HSE06 run on hexagonal BN, B–Mg defect pair (BN–MgB), at the measured lattice, charge +2, spin 1/2, about Cs symmetry, nucleus: B with 3 N at 1.43 to 1.48 Å, 2.52 Å from the atom with the most spin, mean of 2 alike (remark: in a test radical the isotropic part was over 25% off the all-electron value) finished: smallest-magnitude ¹¹B A-tensor principal component = 14.8 MHz, intermediate-magnitude principal value of the ¹¹B hyperfine tensor = 15.2 MHz, ¹¹B hyperfine tensor eigenvalue of largest magnitude = 19.7 MHz, core-polarization contribution to the ¹¹B isotropic hyperfine coupling constant = -1.05 MHz